First-principles data

We ran RPBE on rescaled r2SCAN geometries on the Ta_Mo + H_i defect complex in Mo (No. 229) (108-site supercell) (remark: not checked against measurements) and found that its binding energy Eb in the most energetically favorable arrangement identified (positive values indicate attraction) is 0.044 eV.